DFT results

(001) Nb4CrN5 surface [I4/m], 8.6 Å thick by r2SCAN+rVV10 -> vacuum work function 3.06 eV
CaCu2Bi2O4Se2 [I4/mmm], neutral bismuth-site vacancy (V_Bi), 33 atoms per supercell by rVV10 -> density of states within about 0.4 eV of the Fermi energy 0.809 states/eV per atom
CoCuC8N12 [Cmmm] by PBEsol+SOC (remark: not the ground state; doubtful) -> magnetic moment 0.09 Bohr magnetons per atom
Cs2AgAuBr6 [I4/mmm] by optB88-vdW -> enthalpy of formation -1.41 eV atom⁻¹